DFT results

We ran LDA on rescaled PBEsol geometries on the (243) surface of TiN in Fm-3m (unreconstructed, vicinal to Ti-ended (111), second lowest-energy edge termination in PBEsol at midway chemical potentials, whose least coordinated atom is Ti with 2 neighbours, stoichiometric) (remark: not checked against measurements) and found that its surface formation energy (chemical potentials midway between the pure elements' limits) is 4.4 J m-2.

When an ordered monolayer of the thiol C11H24S (R-SH → RS* + ½ H2, R = undecyl) on unfunctionalized RuAl(110) (Γ = 3.19 molecules nm⁻², 2/cell) is calculated with rev-vdW-DF2 (remark: not checked against measurements; r2SCAN+rVV10's magnetism here may be an artefact), the average reaction energy per adsorbate (uncoated surface and gas as reference, negative = favourable) is -2.99 eV, the areal reaction energy ΔE/A (uncoated surface and gas as reference, ΔE < 0 favorable) is -9.5 eV/nm² and the bare-substrate work function is 4.97 eV.

We ran HSE06 on r2SCAN geometries on an In atom (bonded to 5 O; to 6 O without the defect; 3.45 Å from the defect) at an O vacancy holding one H (charge -1; as H on metal; the missing O was bonded to 2 In and 1 Ga; nearest metals Ga at 1.8 Å, In at 2.0 Å, In at 2.4 Å, In at 3.4 Å and In at 3.5 Å) in amorphous InGaO_x (In/Ga = 2/1) (remark: such values missed their lab check, which had only other elements; a learned potential made the glass; it may ionize in a larger cell; metals trap two of the electrons, and in HSE06 such forms are almost never as stable as charge +1; includes a lasting rearrangement of the glass) and found that its ¹¹⁵In NQCC (C_Q) is -175 MHz.

We ran HSE06 on r2SCAN geometries on an O atom (bonded to 1 Ga and 2 Zn; 3.23 Å from the defect) at an O vacancy holding one H (charge +1; as H on metal; the missing O was bonded to 2 Ga and 1 Zn; nearest metals Ga at 1.8 Å, Ga at 2.7 Å, Zn at 3.0 Å, Zn at 3.5 Å and Ga at 3.6 Å) in amorphous GaZnO_x (Ga/Zn = 1/1) (remark: such values missed their lab check; a learned potential made the glass) and found that its nuclear quadrupole coupling constant C_Q of ¹⁷O is 5.19 MHz.

When the O-Sc pair (O_N–Sc_Al) in wurtzite aluminum nitride in P6_3mc, No. 186 (charge 0, spin 1/2, about C1 symmetry, nucleus: Al with 4 N at 1.87 to 1.91 Å, 3.0 Å from the atom with the most spin) is calculated with HSE06 (remark: the isotropic part lacks core polarization), the smallest-magnitude principal value of the ²⁷Al hyperfine tensor is 0.55 MHz, the intermediate-magnitude principal component of A(²⁷Al) is -10.6 MHz and the largest-magnitude principal component of A(²⁷Al) is -10.7 MHz.

When an O atom (bonded to 1 In, 2 Ga and 1 Zn; 3.27 Å from the defect) at interstitial H (charge -1; as a hydroxyl; nearest metals Zn at 2.2 Å, In at 2.4 Å, In at 2.6 Å, In at 2.8 Å and Ga at 3.3 Å) in amorphous indium gallium zinc oxide with an atomic ratio of In:Ga:Zn = 2:3:1 is calculated with LAK on r2SCAN geometries (remark: such values missed their lab check; a learned potential made the glass; metals trap two of the electrons, and in HSE06 such forms are almost never as stable as charge +1), the nuclear quadrupole coupling constant C_Q of ¹⁷O is 3.92 MHz.

We ran r2SCAN+rVV10//rev-vdW-DF2 on the reaction Si2H6* → 2 SiH3* on Mo(321) precovered with 6.3 Br per nm² (1.11 nm² cell) (remark: the same calculation in rev-vdW-DF2 missed its lab check on clean surfaces' barriers; an adsorbed state may be short-lived; it may split as it lands; the barrier may be far too high, as the path may not begin at the reactant's lowest pose; the layer rearranges into a higher form than its reference, and a lower one may exist; only an estimate, as no saddle converged) and found that its energy barrier for the surface reaction from the adsorbed initial state is 0.98 eV.

We ran r2SCAN+rVV10 on the etch step (*Si)3SiBr + HF(g) → (*Si)2SiBrF + *SiH (HF breaking the Si-Si back bond) on Si(111), with one Br on each top Si atom (1.15 nm² cell) (remark: this method missed its lab check on barriers; a higher saddle may lie on the way; other bonds change too) and found that its Ea (from the adsorbed state) is 2.62 eV and its ETS (relative to separated reactants) is 2.41 eV.

When a Ga atom (with a share of the trapped electrons; neighbours O at 1.88 and 2.14 Å; H at 1.61 Å; nearest metal Zn at 2.46 Å; 1.19 Å from the defect) at an O vacancy with one H 2.2 Å away (charge -1; as H on metal; the missing O was bonded to 2 Ga and 1 Zn; the metals nearest to the vacant site are Ga at 1.2 Å, Zn at 1.9 Å, Ga at 2.4 Å, Ga at 2.7 Å and Zn at 3.1 Å) in amorphous GaZnO_x (Ga/Zn = 2/1) is calculated with r2SCAN ΔSCF (remark: not checked against measurements; a learned potential made the glass; metals trap two of the electrons; without the cell's charged background, about 0.2 eV higher per unit of positive charge), the Ga 2p XPS binding energy shift vs. the mean over Ga atoms in the defect-free film is -0.58 eV.

When H2O2-driven scission of the Hf–O bond of Hf(OH)3–OTi(OH)3, a cluster model of doped or mixed HfO2, in aqueous solution without O–O scission (pathway with the entering group first bound to the metal, at 1 M etchant with 3 more explicit waters) is calculated with ωB97M-V/C-PCM//B3LYP-D4 (remark: this method missed its lab check; the change with temperature is unreliable; the metal has fewer neighbors than in many solids, so may react far more easily than its film; the metal may hold too few waters; ωB97M-V's barriers on metals are below measured ones; forms with a further bridge, which can be much lower, were left out), the log₁₀(k_TST/s⁻¹) per bond (80 °C, [etchant] = 1 M) is 2.6.

When an ordered alloy with Zn substituting for 1 of 16 Ru atoms in ruthenium in P6_3/mmc, No. 194 (cell formula Ru15Zn, SG P-6m2, charge 0, tensile axis [0001], other σij = 0) is calculated with r2SCAN (remark: run without spin, though a magnetic state lies lower at the highest stress), the bond length d of the most stretched Ru–Ru pair at a tensile strain of 12.5% is 3.026 Å, the bond length d of the most stretched Ru–Ru pair at a tensile strain of 15% is 3.113 Å and the bond length d of the most stretched Ru–Ru pair at a tensile strain of 17.5% is 3.201 Å.

When the N-S pair (N_C–S_C) in carbon in Fd-3m, No. 227 (charge 0, spin 1/2, about Cs symmetry, nucleus: C with 4 C at 1.53 to 1.58 Å, 2.95 Å from the atom with the most spin, mean of 2 alike) is calculated with r2SCAN on HSE06 geometries (remark: this charge is never the stable one), the site spin magnetisation (Voronoi-cell integration) is 0.012 electrons.

We ran PBEsol on vanadium aluminum carbide in P6_3/mmc, No. 194 (MAX phase, (0001)[1-100] shear, other stresses relaxed) and found that its true shear stress at a shear strain of 12.2% is 13.9 GPa, its true shear stress at a shear strain of 12.7% is 13.7 GPa, its true shear stress at a shear strain of 13.1% is 13.3 GPa and its true shear stress at a shear strain of 14% is 11.9 GPa.

When Ag at an interstitial site in α-quartz germanium dioxide (at the chemical-potential limit giving the lowest formation energy, Δμ(Ag) = 0 eV (elemental reference)) is calculated with r2SCAN with HSE06 band edges (remark: a lower state may be missing; not checked against measurements), the formation energy at the VBM for charge state +1 is -1.88 eV and the formation energy ΔEf with the Fermi level at the center of the bandgap is 0.86 eV.

We ran rev-vdW-DF2 on adsorbed HCOO on Ir(111) with preadsorbed Cl at 7.8 atoms/nm² (slab area 1.03 × 10⁻¹⁴ cm² per cell) (remark: this method missed its lab check on clean surfaces; the search may have missed a lower arrangement of the layer) and found that its formation energy referenced to gas-phase H2O, CH4 and H2 is 1.98 eV and its E_ads − E_ads(clean surface), positive if weaker is 0.87 eV.

We ran r2SCAN on a Ga dangling bond with three N back-bonds plus an added H atom near the interface between HfO2 and GaN(0001) (interface 1 (HfO2 on Ga-polar GaN(0001)), 0.7 Å into the GaN) (remark: one site in one model; this method missed its lab check) and found that its r(Ga-H) at charge 0 is 1.553 Å, its harmonic Ga-H bond-stretching frequency, q = 0 is 1953 cm^-1, its anharmonic Ga-H stretch LVM frequency, charge state 0 is 1891 cm^-1, its harmonic Ga-D stretch wavenumber at charge state 0 is 1392 cm^-1 and its anharmonic Ga-D LVM wavenumber, q = 0 is 1360 cm^-1.

We ran r2SCAN with HSE06 band edges on Pt incorporated on the Al sublattice in ordered In0.5Al0.5P in P-4m2, No. 115 (remark: such peaks were too low in GaN) and found that its PL peak position for radiative electron capture by the 0 charge state is 1.05 eV.

When a C atom (in a molecule with no bond to the surface; bonded to 3 H and C; one of 3 alike) of intact adsorbed (3-aminopropyl)triethoxysilane on NH2/NH-terminated β-Si3N4(0001) with 6.0 NH2 nm⁻² and 6.0 NH nm⁻² (surface concentration Γ = 0.67 nm⁻²) is calculated with HSE06 ΔSCF on r2SCAN+rVV10 geometries (remark: its lab check passed, but had no case like this), the C 1s core-level binding energy (CLBE, from the surface's pre-adsorption vacuum level, aligned to one measured peak) is 289.51 eV.

When a surface Co atom (bonded to 9 Co, and to Si of the adsorbate; level with the adsorbate-free surface's top heavy atom) beside the adsorbed product of the step SiCl4 → SiCl3* + Cl* on pristine Co(0001) (surface concentration Γ = 1.19 nm⁻²) is calculated with r2SCAN ΔSCF on r2SCAN+rVV10 geometries (remark: its lab check passed, but had no case like this; its calibration, in a metal, may not carry over; the product may have lower forms; about the mean of a spin-split line), the binding energy of the Co 2p3/2 photoemission line (zero at the Fermi level, calibrated using one measured line) is 778.44 eV.

When O adsorbed on clean Ta(110), coverage 6.5 nm⁻² (periodic surface cell, 0.92 nm² in area) is calculated with r2SCAN+rVV10 (remark: from a provisional projection), the mean ICOHP for O-Ta pairs where the added O binds to 3 Ta is -4.78 eV and the mean ICOBI per O–Ta bond, added O with 3 Ta neighbours is 0.58.

We ran r2SCAN with half a core hole on an O atom (neighbours Ga at 1.89 Å (which has 5 O), Ga at 1.92 Å (5 O), Ga at 2.04 Å (5 O)) in amorphous Ga-Zn oxide (Ga:Zn = 5:1) (defect-free, quenched sample 7, 1 eV broadening, energy scale calibrated to ZnO's measured peak) (remark: such values missed their lab check; a learned potential made the glass) and found that its O K-edge onset energy (σ = 0.25 Mb) is 532.14 eV, its centroid energy of the O K-edge absorption spectrum between 528 and 548 eV is 539.26 eV, its O K-edge NEXAFS peak position (1st of 2) is 534.5 eV and its O K-edge XAS peak position (peak 2 of 2) is 542.2 eV.

We ran r2SCAN on InGaZnO4 (R3m) with Ce on 11.1% of the In sites (1.4×10²¹ cm⁻³) (crystal with Ga and Zn in separate layers, periodic array of neutral dopants, at the undoped r2SCAN lattice, no spin-orbit coupling) (remark: not checked against measurements; one dopant per cell can't show mixed charge states; dopant states pin the Fermi level, so the carrier count is an estimate) and found that its n/ND is 0.34.

We ran RPBE on r2SCAN geometries on the recoil ejection of AlBr2 from the surface of Br-modified Al(110) (8.9 Br nm⁻² added to the bare surface) (entire AlBr2 fragment knocked perpendicularly away from the surface, initially held by 2 Al–Br bonds with its Al atom 1.16 Å lower than the highest atom, lateral cell area 0.90 nm², 0 K) (remark: the same calculation in r2SCAN missed its lab check on differences between elements' cohesive energies) and found that its single-point removal energy of neutral AlBr2 with no geometry optimization is 2.13 eV.

We ran rev-vdW-DF2 on the surface reaction SiH3Cl_ad → SiH3_ad + Cl_ad on Si-terminated Mo3Si(110) in the presence of 17.0 coadsorbed O per nm² (slab area 1.35 × 10⁻¹⁴ cm² per cell) (remark: this method missed its lab check on clean surfaces' barriers; the layer has a lower arrangement that the search missed; the barrier may be too high, as the path starts above the reactants' lowest state; the surface itself rearranges; counts from the reactant's rearranged layer; the top may be too high, as its layer is in a higher form than the reactant's; the search may have missed a lower arrangement of the layer; may include a further rebuilding of the surface; it binds differently on the clean surface) and found that its change in apparent activation energy relative to the clean surface, both measured from the gas phase is 3.85 eV.

When ZrO2:Ti (Pca2₁, Ti on 12.5% of cation sites) (epitaxially strained to the (001) plane of the polar phase at +2% biaxial strain, in its own lowest-energy orientation, single Zr28Ti4O64 SQS) is calculated with r2SCAN+rVV10, the volume/cation is 34.20 Å³ and the mean in-plane stress (tensile positive) is 3.7 GPa.

We ran HSE06-D3(BJ)//r2SCAN+rVV10 with a ωB97M-V cluster correction on the etch step (*Ge)(*GeH)2Ge• + SF4(g) → (*Ge)(*GeH)2GeF + SF3(g) (the dangling bond taking F from SF4) on (110)-oriented germanium in which every top surface atom carries one H atom (simulation box with 1.36 nm² in-plane area) (remark: not checked against measurements; its electronic state is in doubt) and found that its reaction energy ΔEr (free reactants to adsorbed products, desorption excluded) is -1.01 eV.

When the S-Ti pair (S_O–Ti_Hf) in baddeleyite-type hafnium oxide (charge +1, spin 1/2, on the O site with 3 Hf at a mean 2.08 Å, about C1 symmetry, nucleus: O with 3 Hf at 2.12 to 2.24 Å and 1 Ti at 2.45 Å, 2.72 Å from the atom with the most spin) is calculated with r2SCAN on HSE06 geometries (remark: this charge is never the stable one), the CQ(¹⁷O) is 0.50 MHz and the site spin magnetisation (Voronoi-cell integration) is 0.030 electrons.

When an O atom (bonded to 4 Zn; 2.60 Å from the defect) at an O vacancy (charge +2; the missing O was bonded to 1 Ga and 2 Zn; nearest metals Zn at 1.9 Å, Ga at 2.2 Å, Zn at 2.6 Å, Ga at 3.2 Å and Ga at 3.9 Å) in amorphous GaZnO_x (Ga/Zn = 1/2) is calculated with r2SCAN (remark: such values missed their lab check; a learned potential made the glass; includes a lasting rearrangement of the glass), the nuclear quadrupole coupling constant C_Q of ¹⁷O is 5.09 MHz and the EFG asymmetry parameter η is 0.26.

We ran transition-state theory on PBEsol with r2SCAN+rVV10's prefactor on Cu₁ on 3% biaxially strained (tensile) monolayer WS2 (remark: the same calculation in r2SCAN+rVV10 missed its lab check on barriers) and found that its single-path hopping rate in the most favorable direction at 25 °C is 4.5e+07 s⁻¹, its single-path hopping rate in the most favorable direction at 100 °C is 4.6e+08 s⁻¹, its single-path hopping rate in the most favorable direction at 250 °C is 6.6e+09 s⁻¹ and its single-path hopping rate in the most favorable direction at 400 °C is 2.9e+10 s⁻¹.

We ran harmonic transition-state theory on RPBE//rev-vdW-DF2 on MoO2Br2(ads) → MoO2Br(ads) + Br(ads) on Si-terminated Mo5Si3(110) (remark: the barrier may be too low, as DFT didn't follow the whole path; it probably has a faster way to split) and found that its log10 of the rate constant of the forward reaction in s⁻¹ at 200 °C is 12.1, its log10 of the rate constant of the forward reaction in s⁻¹ at 300 °C is 12.4, its log10 of the rate constant of the forward reaction in s⁻¹ at 400 °C is 12.5, its 300 °C reverse rate constant per site at unit coverages, log10(k/s⁻¹) is 4.6 and its log10 of the reaction probability per gas-surface collision at 300 °C is 0.0.

We ran HSE06 ΔSCF on r2SCAN+rVV10 geometries on a C atom (in C8H23N2Si; bonded to 2 H, N and C; one of 4 alike) of reacted SiH2(NEt2)2 (turned into C8H23N2Si (with H from the slab, on Ga and O)) on amorphous InGaZnO4 with 6.9 OH per nm² (coverage 0.43 per nm²) (remark: not checked against measurements; one small patch, and a learned potential made the glass; the surface is metastable, as it has a lower form; other products may be lower) and found that its C 1s BE shift vs. the C bonded to C, N and 2 H in bis(diethylamino)silane vapour is -0.37 eV.

We ran r2SCAN on an O atom (bonded to 1 Ga and 2 Zn at 1.79 to 1.93 Å) in amorphous indium gallium zinc oxide with an atomic ratio of In:Ga:Zn = 1:3:6 (no defects, quench #5) (remark: such values missed their lab check; a learned potential made the glass) and found that its nuclear quadrupole coupling constant C_Q of ¹⁷O is 5.27 MHz and its EFG asymmetry parameter η is 0.84.